DFT results

bare Cu(111) versus amorphous HfO2 with 6.7 OH per nm², initial uptake of HfI4 after the inhibitor pyridine (100 Pa; a full layer wherever it stays), precursor at 10 Pa by transition-state theory on optB88-vdW//r²SCAN+rVV10 (no better than guessing on published processes) (remark: r2SCAN+rVV10 missed its lab check on sticking probabilities; first steps on ideal surfaces, not a film's selectivity; one patch of a glass that a learned potential made; this approach missed its lab check on selectivity; uptake on Cu(111) is rough; uptake on HfO2 may be too high) → log10 of the uptake rate on Cu(111) over that on HfO2 (150 °C) 0.0, log10 of the uptake rate on Cu(111) over that on HfO2 (250 °C) 0.0, log10 of the uptake rate on Cu(111) over that on HfO2 (350 °C) -0.8